Computed values

| crystal | case | functional | remark | result |
|---|---|---|---|---|
| freestanding (100)-oriented tetragonal ZrO2 (P42/nmc) thin film with a thickness of 8 cation layers | indexed on a 3.6 × 3.6 × 5.2 Å cell, with 1 × (O added as a peroxide) on each face per 37 Å² cell | HSE06 on r2SCAN+rVV10 geometries | this method missed its lab check; it may have no barrier to the lower form; only metastable; the k-mesh can miss a band edge | IE from the bulk valence band edge (two-face mean) 7.65 eV |
| Pca2_1 HfO2 (100) slab in vacuum (8 cation layers) | polar axis c, bare | HSE06 on r2SCAN+rVV10 geometries | not checked against measurements; the k-mesh can miss a band edge | IP (average of both sides) 8.39 eV; electron affinity χ (two-surface average) 2.98 eV; theoretical electronic band gap (counting any surface states) 5.4 eV |
| freestanding Hf0.5Zr0.5O2 membrane with (010) faces and 6 cation layers, derived from the monoclinic P21/c polymorph | Hf and Zr in alternate planes, with 1 H2O taken up on each face per 27 Å² cell | HSE06 on r2SCAN+rVV10 geometries | this method missed its lab check; sensitive to the arrangement of H; the k-mesh can miss a band edge | bulk-referenced IP of the surface with the higher vacuum energy 7.82 eV; ionization energy (IE) from the bulk VBM to the lower of the two faces' vacuum levels 7.59 eV |